According to r2SCAN meta-GGA, Zn2Ir3La (P6/mmm, no. 191) has a stiffness coefficient c11 of 269 GPa, a stiffness coefficient c12 of 142 GPa, a stiffness coefficient c13 of 116 GPa, a stiffness coefficient c33 of 315 GPa and a stiffness coefficient c44 of 71.2 GPa.

At the HSE06 hybrid DFT level, K3P2 (C2/c, no. 15) shows a theoretical E_g^dir of 0.07 eV.

At the r2SCAN+SOC level, CsTl2IF2 (P21/m) shows a SOC-corrected r2SCAN band gap of 3.16 eV.

According to r2SCAN meta-GGA, Zn2Au2Y3Si4 (Immm, no. 71) has a density of states at the Fermi level of 0.38 per eV per atom.